Computed values

rhombohedral KUP2O8 (R-3) by r²SCAN+U -> zz component of the K electric-field-gradient tensor in its principal axis system 2.62 ×10²¹ V/m², η of the EFG at K 0.00, K NQCC (absolute value) 3.82 MHz, highest-frequency K NQR line 1.91 MHz, zz component of the P electric-field-gradient tensor in its principal axis system -5.41 ×10²¹ V/m², η of the EFG at P 0.00
rhombohedral scandium aluminum germanide Sc2Al3Ge (R-3m) by DFT-r2SCAN -> zz component of the Sc electric-field-gradient tensor in its principal axis system 0.05 ×10²¹ V/m², η of the EFG at Sc 0.00, Sc NQCC (absolute value) 0.261 MHz, highest-frequency Sc NQR line 0.056 MHz, zz component of the Al electric-field-gradient tensor in its principal axis system 1.85 ×10²¹ V/m², η of the EFG at Al 0.46
rhombohedral InHgPSe (R3m) by r²SCAN+rVV10 -> zz component of the In electric-field-gradient tensor in its principal axis system 7.85 ×10²¹ V/m², η of the EFG at In 0.00, In NQCC (absolute value) 147 MHz, highest-frequency In NQR line 24.4 MHz, zz component of the P electric-field-gradient tensor in its principal axis system 0.91 ×10²¹ V/m², η of the EFG at P 0.00
SrLaGa3 (Cmcm) by DFT-r2SCAN -> zz component of the Sr electric-field-gradient tensor in its principal axis system 0.79 ×10²¹ V/m², η of the EFG at Sr 0.49, Sr NQCC (absolute value) 5.84 MHz, highest-frequency Sr NQR line 0.954 MHz, zz component of the La electric-field-gradient tensor in its principal axis system -2.23 ×10²¹ V/m², η of the EFG at La 0.52
hexagonal Sc2Ru3Al intermetallic (P63/mmc) by DFT-r2SCAN -> zz component of the Sc electric-field-gradient tensor in its principal axis system 0.09 ×10²¹ V/m², η of the EFG at Sc 0.00, Sc NQCC (absolute value) 0.498 MHz, highest-frequency Sc NQR line 0.107 MHz, zz component of the Ru electric-field-gradient tensor in its principal axis system -6.59 ×10²¹ V/m², η of the EFG at Ru 0.78
trigonal Na2Ba6Nb2O17P2 (P-3m1) by DFT-r2SCAN -> zz component of the Na electric-field-gradient tensor in its principal axis system -0.22 ×10²¹ V/m², η of the EFG at Na 0.00, Na NQCC (absolute value) 0.559 MHz, highest-frequency Na NQR line 0.279 MHz, zz component of the Nb electric-field-gradient tensor in its principal axis system -1.22 ×10²¹ V/m², η of the EFG at Nb 0.00
monoclinic Bi2Sr6AsP (P21/c) by r²SCAN+rVV10 -> zz component of the Bi electric-field-gradient tensor in its principal axis system -11.7 ×10²¹ V/m², η of the EFG at Bi 0.21, Bi NQCC (absolute value) 120 MHz, highest-frequency Bi NQR line 19.9 MHz, zz component of the As electric-field-gradient tensor in its principal axis system 3.85 ×10²¹ V/m², η of the EFG at As 0.89
orthorhombic molybdenum chromium silicide Mo2CrSi6 (C222) by DFT-r2SCAN -> zz component of the Mo electric-field-gradient tensor in its principal axis system -3.72 ×10²¹ V/m², η of the EFG at Mo 0.53, Mo NQCC (absolute value) 1.98 MHz, highest-frequency Mo NQR line 0.566 MHz, zz component of the Cr electric-field-gradient tensor in its principal axis system 1.23 ×10²¹ V/m², η of the EFG at Cr 0.23
monoclinic rubidium sodium bromide RbNa4Br5 (C2/m) by r²SCAN+rVV10 -> zz component of the Rb electric-field-gradient tensor in its principal axis system 2.82 ×10²¹ V/m², η of the EFG at Rb 0.59, Rb NQCC (absolute value) 9.09 MHz, highest-frequency Rb NQR line 4.80 MHz
orthorhombic Mg2HfPd3 intermetallic (Cmmm) by DFT-r2SCAN -> zz component of the Mg electric-field-gradient tensor in its principal axis system 0.37 ×10²¹ V/m², η of the EFG at Mg 0.71, Mg NQCC (absolute value) 1.79 MHz, highest-frequency Mg NQR line 0.498 MHz, zz component of the Hf electric-field-gradient tensor in its principal axis system -5.47 ×10²¹ V/m², η of the EFG at Hf 0.23
tetragonal strontium copper silver nitride Sr2CuAgN (P4/mmm) by DFT-r2SCAN -> zz component of the Sr electric-field-gradient tensor in its principal axis system -15.2 ×10²¹ V/m², η of the EFG at Sr 0.32, Sr NQCC (absolute value) 112 MHz, highest-frequency Sr NQR line 18.5 MHz, zz component of the Cu electric-field-gradient tensor in its principal axis system -8.42 ×10²¹ V/m², η of the EFG at Cu 0.00
orthorhombic V2MnGa intermetallic (Immm) by DFT-r2SCAN -> zz component of the V electric-field-gradient tensor in its principal axis system -1.51 ×10²¹ V/m², η of the EFG at V 0.57, V NQCC (absolute value) 1.90 MHz, highest-frequency V NQR line 0.393 MHz, zz component of the Mn electric-field-gradient tensor in its principal axis system -5.35 ×10²¹ V/m², η of the EFG at Mn 0.13
cubic lithium magnesium hydride Li6MgH8 (Fm-3m) by DFT-r2SCAN -> zz component of the Li electric-field-gradient tensor in its principal axis system 0.00 ×10²¹ V/m², zz component of the Mg electric-field-gradient tensor in its principal axis system 0.00 ×10²¹ V/m²
Y2Ru2Ga2C (C2/m) by DFT-r2SCAN -> zz component of the Y electric-field-gradient tensor in its principal axis system -2.06 ×10²¹ V/m², η of the EFG at Y 0.17, zz component of the Ru electric-field-gradient tensor in its principal axis system -0.65 ×10²¹ V/m², η of the EFG at Ru 0.53, Ru NQCC (absolute value) 7.28 MHz, highest-frequency Ru NQR line 2.08 MHz
tetragonal ScAgSn2 intermetallic (P4/mmm) by DFT-r2SCAN -> zz component of the Sn electric-field-gradient tensor in its principal axis system 18.3 ×10²¹ V/m², η of the EFG at Sn 0.53
Cs2KCeF6 (Fm-3m) by r²SCAN+U -> zz component of the Cs electric-field-gradient tensor in its principal axis system 0.00 ×10²¹ V/m², zz component of the K electric-field-gradient tensor in its principal axis system 0.00 ×10²¹ V/m², zz component of the Ce electric-field-gradient tensor in its principal axis system 0.00 ×10²¹ V/m², zz component of the F electric-field-gradient tensor in its principal axis system -0.96 ×10²¹ V/m², η of the EFG at F 0.00
Ba2Sr2Bi2O (I4/mmm) by r²SCAN+rVV10 -> zz component of the O electric-field-gradient tensor in its principal axis system 2.43 ×10²¹ V/m², η of the EFG at O 0.00, O NQCC (absolute value) 1.51 MHz, highest-frequency O NQR line 0.452 MHz
tetragonal Nb3Ru4Al intermetallic (P4/mmm) by DFT-r2SCAN -> zz component of the Al electric-field-gradient tensor in its principal axis system -0.95 ×10²¹ V/m², η of the EFG at Al 0.00, Al NQCC (absolute value) 3.38 MHz, highest-frequency Al NQR line 1.01 MHz
orthorhombic barium manganese selenide Ba2MnSe3 (Cmcm) by r²SCAN+rVV10 -> zz component of the Mn electric-field-gradient tensor in its principal axis system -2.92 ×10²¹ V/m², η of the EFG at Mn 0.36, Mn NQCC (absolute value) 23.3 MHz, highest-frequency Mn NQR line 6.82 MHz
Y5InSe4 (I4/m) by r²SCAN+rVV10 -> zz component of the In electric-field-gradient tensor in its principal axis system 3.24 ×10²¹ V/m², η of the EFG at In 0.00, In NQCC (absolute value) 60.5 MHz, highest-frequency In NQR line 10.1 MHz, zz component of the Se electric-field-gradient tensor in its principal axis system -1.73 ×10²¹ V/m², η of the EFG at Se 0.74
Zr3CoAl3Sn2 (P-62m) by DFT-r2SCAN -> zz component of the Zr electric-field-gradient tensor in its principal axis system -2.81 ×10²¹ V/m², η of the EFG at Zr 0.30, Zr NQCC (absolute value) 11.9 MHz, highest-frequency Zr NQR line 3.52 MHz, zz component of the Co electric-field-gradient tensor in its principal axis system 1.22 ×10²¹ V/m², η of the EFG at Co 0.00
orthorhombic hafnium niobium germanide Hf2NbGe6 (C222) by DFT-r2SCAN -> zz component of the Hf electric-field-gradient tensor in its principal axis system 4.06 ×10²¹ V/m², η of the EFG at Hf 0.80, Hf NQCC (absolute value) 331 MHz, highest-frequency Hf NQR line 66.0 MHz, zz component of the Nb electric-field-gradient tensor in its principal axis system -2.75 ×10²¹ V/m², η of the EFG at Nb 0.07
TaNb4Sn (C2/m) by DFT-r2SCAN -> zz component of the Ta electric-field-gradient tensor in its principal axis system 20.3 ×10²¹ V/m², η of the EFG at Ta 0.34, Ta NQCC (absolute value) 1557 MHz, highest-frequency Ta NQR line 330 MHz, zz component of the Sn electric-field-gradient tensor in its principal axis system -6.25 ×10²¹ V/m², η of the EFG at Sn 0.06
trigonal strontium iridium silicide Sr2Ir12Si7 (P-3) by DFT-r2SCAN -> zz component of the Sr electric-field-gradient tensor in its principal axis system -1.40 ×10²¹ V/m², η of the EFG at Sr 0.00, Sr NQCC (absolute value) 10.4 MHz, highest-frequency Sr NQR line 1.73 MHz
monoclinic strontium calcium bismuth oxide Sr2CaBiO6 (C2/m) by DFT-r2SCAN -> zz component of the Sr electric-field-gradient tensor in its principal axis system -4.69 ×10²¹ V/m², η of the EFG at Sr 0.42, Sr NQCC (absolute value) 34.6 MHz, highest-frequency Sr NQR line 5.68 MHz, zz component of the Ca electric-field-gradient tensor in its principal axis system -1.24 ×10²¹ V/m², η of the EFG at Ca 0.69
Sc2GaAl2 (Amm2) by DFT-r2SCAN -> zz component of the Ga electric-field-gradient tensor in its principal axis system 5.87 ×10²¹ V/m², η of the EFG at Ga 0.38, Ga NQCC (absolute value) 24.3 MHz, highest-frequency Ga NQR line 12.4 MHz
trigonal Pt3Cu2Zn intermetallic (P-3m1) by DFT-r2SCAN -> zz component of the Zn electric-field-gradient tensor in its principal axis system 0.25 ×10²¹ V/m², η of the EFG at Zn 0.00, Zn NQCC (absolute value) 0.750 MHz, highest-frequency Zn NQR line 0.225 MHz
orthorhombic Ti12NbSn3 intermetallic (Pmmm) by DFT-r2SCAN -> zz component of the Nb electric-field-gradient tensor in its principal axis system 6.68 ×10²¹ V/m², η of the EFG at Nb 0.43, Nb NQCC (absolute value) 51.7 MHz, highest-frequency Nb NQR line 8.49 MHz
LiTl2CuCl4 (Fddd) by r²SCAN+rVV10 -> zz component of the Li electric-field-gradient tensor in its principal axis system -0.022 ×10²¹ V/m², η of the EFG at Li 0.78, Li NQCC (absolute value) 0.022 MHz, highest-frequency Li NQR line 0.012 MHz, zz component of the Tl electric-field-gradient tensor in its principal axis system -3.42 ×10²¹ V/m², η of the EFG at Tl 0.56
LaAu5In (P4/nmm) by DFT-r2SCAN -> zz component of the La electric-field-gradient tensor in its principal axis system -3.39 ×10²¹ V/m², η of the EFG at La 0.00, La NQCC (absolute value) 16.9 MHz, highest-frequency La NQR line 3.61 MHz, zz component of the In electric-field-gradient tensor in its principal axis system -6.19 ×10²¹ V/m², η of the EFG at In 0.00
monoclinic bismuth tin telluride BiSn3Te6 (P21/m) by r²SCAN+rVV10 -> zz component of the Bi electric-field-gradient tensor in its principal axis system 1.25 ×10²¹ V/m², η of the EFG at Bi 0.14, Bi NQCC (absolute value) 12.7 MHz, highest-frequency Bi NQR line 2.12 MHz
CoNi3 (I4/mmm) by DFT-r2SCAN -> zz component of the Co electric-field-gradient tensor in its principal axis system -2.20 ×10²¹ V/m², η of the EFG at Co 0.00, Co NQCC (absolute value) 22.3 MHz, highest-frequency Co NQR line 4.78 MHz